DFT results

A S substitutional on O (S_O) in anatase (TiO2) was studied in r2SCAN meta-GGA, where its Q_Bader(S), q = +6 equals 2.33 e and its Q_Bader(S), q = 0 equals -0.90 e.

gaseous Rh(EtCp)(CO) (name: carbonyl(ethylcyclopentadienyl)rhodium) was studied in binary-encounter-Bethe (BEB) theory on Hartree-Fock orbitals with an ωB97M-V threshold (remark: not checked against measurements; Hartree-Fock's electronic state may differ from DFT's; a ground state's spin is unsure), where its electron-impact ionisation rate coefficient for Maxwellian electrons at kT = 2 eV equals 1.3e-15 m³/s, its electron-impact ionisation rate coefficient for Maxwellian electrons at kT = 3 eV equals 7e-15 m³/s, its electron-impact ionisation rate coefficient for Maxwellian electrons at kT = 5 eV equals 3.6e-14 m³/s and its electron-impact ionisation rate coefficient for Maxwellian electrons at kT = 10 eV equals 1.7e-13 m³/s.

Within r2SCAN on r2SCAN+rVV10 geometries, one N2 molecule in amorphous carbon-doped silicon oxide (SiCOH) with a methyl/Si molar ratio of unity (represented by Si22C22O33H66) (at the bottleneck in one periodic cell, closest contact 2.54 Å between N of the gas and H of the glass, opening centred 1.95 Å from the nearest atom of the undisturbed structure) (remark: not checked against measurements; the glass is a bond-switching model; the top is approximate, as no saddle converged) is found to have a permeation energy barrier ΔE_perm (top of the easiest pathway through the glass, with the free gas as zero) of 0.27 eV and a migration energy E_m (deepest site to the peak of the lowest-barrier path across the glass) of 0.28 eV.

An O atom (bonded to 1 Si at 1.53 Å; 0.0 Å from the defect's centre; 3.4 Å into the amorphous SiO2 from the interface at the Si face (0001) of 4H-SiC) at an O dangling bond (backed by one Si) (charge -1; 3.4 Å into the amorphous SiO2 from the interface at the Si face (0001) of 4H-SiC) in a stack of SiO2/4H-SiC (polar faces) was studied in PBEsol ΔSCF on HSE06 geometries (remark: atoms' shifts narrowly missed their lab check; one small model of the interface), where its defect-induced shift in the O 1s binding energy of the same atom equals -4.54 eV, its O 1s chemical shift due to initial-state effects, relative to the same atom in the defect-free system equals -3.68 eV and its final-state contribution to the O 1s core-level shift relative to the same atom without the defect equals -0.86 eV.